Simulation summary

Ca2PtLi [Cm] / PET-OMat-S (machine-learned potential) / atomic volume: 28 Å³ per atom